With r²SCAN, we obtain for La2Ni8P (Amm2) an electrons per atom (filled shells, La 5d) of 2.5, a band centre from the Fermi level (filled shells, La 5d) of -2.89 eV, an electrons per atom (filled shells, La 4f) of 0.3, a band centre from the Fermi level (filled shells, La 4f) of -1.85 eV, an electrons per atom (filled shells, Ni 3d) of 8.9 and a band centre from the Fermi level (filled shells, Ni 3d) of -1.90 eV. With r2SCAN+rVV10, we obtain for Pd3AuTe6 (R3) an electrons per atom (filled shells, Te 5p) of 4.2 and a band centre from the Fermi level (filled shells, Te 5p) of -3.40 eV. With r2SCAN+rVV10, we obtain for CsYbS2 (#166) an electrons per atom (filled shells, Cs 5p) of 5.9, a band centre from the Fermi level (filled shells, Cs 5p) of -8.35 eV, an electrons per atom (filled shells, Yb 5d) of 1.9, an electrons per atom (filled shells, Yb 4f) of 13.2, a band centre from the Fermi level (filled shells, Yb 4f) of -1.75 eV and an electrons per atom (filled shells, S 3p) of 4.9. With r2SCAN+rVV10, we obtain for C30H24Cl2N8O2 (#2) an electrons per atom (filled shells, C 2p) of 2.8, a band centre from the valence band top (filled shells, C 2p) of -4.94 eV, an electrons per atom (filled shells, H 1s) of 0.7, a band centre from the valence band top (filled shells, H 1s) of -6.05 eV, an electrons per atom (filled shells, O 2p) of 4.5 and a band centre from the valence band top (filled shells, O 2p) of -4.46 eV.